According to mBEEF, Cd3Hg2S2Te3(11-20) (#160) (8.8 Å film) has an ionization potential of 5.71 eV. According to DFT-PBEsol, a neutral Mg vacancy (11-fold site) in BaMg6Zn4 (P-6m2) (33-atom cell, from the pure elements) has a formation enthalpy of 1.39 eV. At the DFT-PBEsol level, Cu2ZnPbTe4 (#42) shows an electronic DOS in a window of about ±0.4 eV centered on the Fermi energy of 0.385 states/eV per atom. According to DFT (r2SCAN), a neutral S antisite on the Hf site in HfZrS3Te (#164) (36-atom cell) has an electronic DOS in a window of about ±0.4 eV centered on the Fermi energy of 0.268 states/eV per atom. At the DFT (LDA) level, Sb substituting for Te (next to 1 Ga and 2 In) in a sheet of In2Ga4Te3S3 (16.7% Sb) (remark: doubtful) shows a M_tot per cell of 0.254 μB and a largest single-site spin moment (m_max) of 0.024 μB. At the DFT (r2SCAN) level, Ni5Cu7 (#12) shows an a of 10.57 angstrom, a b-axis length of 3.533 angstrom and a lattice constant c of 7.872 angstrom. According to PBEsol+D3(BJ), a Se atom occupying an I lattice site in Ba2AgO6I (#148) (1 in 4) (remark: doubtful: it includes the strain energy of another functional's geometry) has a ΔE_sub of 0.49 eV. According to BEEF-vdW, YZr4Ru5(101) (#123) (9.6 Å film) has a vacuum work function of 3.73 eV. At the PET-MAD-S 1.6 (machine-learned potential) level, Ba3Ag2Au2In2 (#8) shows a volume of 29.7 Å³ per atom. At the SevenNet-l3i5 (machine-learned potential) level, a neutral Sr-on-La antisite (site 3 of 3) in SrLa3Ti4O12 (Pmm2) (40-atom cell, from the pure elements) shows a formation enthalpy of 0.24 eV. At the hybrid DFT (HSE06) level, CaCu2Al2(100) (#139) (4.1 Å film) (remark: doubtful: it includes the strain energy of another functional's geometry) shows a surface energy σ of 1.09 J/m2. According to HISS, Au4Al (#87) has an electronic DOS in a window of about ±0.4 eV centered on the Fermi energy of 0.222 states/eV per atom. According to DFT (r2SCAN), a Zr atom occupying a Hf lattice site (9-fold site) in Hf3Ni2Ge3 (#63) (8.33% Zr) has an a of 3.897 angstrom, a b-axis length of 9.917 angstrom, a lattice constant c of 13.18 angstrom, an average bond length at the dopant site (9 nearest neighbors) of 2.882 angstrom and a ΔV_atom/V_atom of 0.277 %. At the r2SCAN+D3(BJ) level, a S atom occupying an O lattice site (next to 1 Se and 2 V) in H2VSeO5 (#2) (1 in 20) shows a M_tot per cell of 4 μB and a largest single-site spin moment (m_max) of 0.782 μB. According to WC, Ge substituting for O in β-cristobalite SiO2 (I-42d) (1 in 16) has a calculated max. energy gap near EF of 2.769 eV and a calculated gap between the highest occupied and lowest unoccupied levels of 1.075 eV. When undoped SiO2 (amorphous, fused silica) is measured, the band gap is 9.0 eV (298 K). According to DFT (r2SCAN), PbCdSnS3 (#156) has a harmonic average of the effective mass of holes over crystal directions of 0.455 mₑ. According to DFT-PBEsol, the (110) surface of PdCrO4 (I41md) (6.7 Å film) has a magnetic moment per atom of 0.11 μ_B/atom. According to hybrid DFT (HSE06), a neutral Cd vacancy (site 2 of 5) in Cd5ZnSTe5 (Pmm2) (24-atom cell) has a calculated max. energy gap near EF of 1.241 eV and a calculated gap between the highest occupied and lowest unoccupied levels of 0.000 eV. According to BEEF-vdW, CoCuCr2O8 (#12) (remark: doubtful: it includes the strain energy of another functional's geometry) has a formation energy of -1.42 eV per atom. At the DFT (r2SCAN) level, Ba2SnP2 (#14) shows a volume of 32.1 Å³ per atom. At the HSE06+D3(BJ) level, NbWS3Se (#11) shows an electronic DOS in a window of about ±0.4 eV centered on the Fermi energy of 0.298 states/eV per atom. According to MS2, SrGeF (#12) has a calculated energy band gap of 0.71 eV. At the hybrid DFT (HSE06) level, InGa4P4Sb (#44) shows a calculated energy band gap of 0.83 eV. At the DFT (r2SCAN) level, a 2D sheet of Ag2WSe4 (#121) (1 layer) (remark: doubtful: it includes the strain energy of another functional's geometry) shows a formation energy of -0.25 eV per atom.